First-principles data

Formula; Symmetry; Method; Remark; Electron band mass [mₑ]
GaAl3P2Sb2; Cm; PBEsol; -; 0.21
Al5NP3As; Imm2; HSE06; -; 0.33
Mg3HfZr2Ir3In3; Imm2; HLE17; doubtful; 0.72
MnHgCl2; C2/m; PBEsol; doubtful; 2.04
CaLaAgSe3; P21/m; PBEsol; -; 0.44
ordered Ba0.5Sr0.5Te; R3m; PBEsol; -; 0.46
Be4SO7; F-43m; PBEsol; -; 0.34
K2PtF4; P4/mmm; rVV10; -; 1.87
PbZn3Se2Te2; R3m; LDA; doubtful; 0.49
Ba2BN2H; R-3m; r2SCAN; -; 1.04
FrInTe2; P63/mmc; PBEsol; doubtful; 0.28
Na2CdSe2; P3m1; r2SCAN; -; 0.14
ordered In0.4Sc0.6N; C2/m; PBEsol; -; 0.52
MgCdZnO3; P3m1; PBEsol; -; 0.16
InGa2Al2N5; R3m; TM; -; 0.18
Mg2Zn2CdS5; Cm; MGGAC; -; 0.26
caesium dichlorobromide (CsBrCl2); P63/mmc; PBEsol+D4; -; 1.53
Fr2AgBiBr3Cl3; Fmm2; r²SCAN+D3(BJ)-ATM; -; 0.34
HgZn3S3Se; P3m1; GLLB-SC; -; 0.15
LaZrTaO6; P-31c; PBEsol; -; 1.75
Rb3I2Cl; Cmcm; r2SCAN; -; 0.38
ScGaAl2N4; P2/m; r2SCAN; -; 0.31
ZrSnPtS6; P3m1; LDA; -; 0.52
CsRbNa2Se2; P4mm; TASK; -; 0.33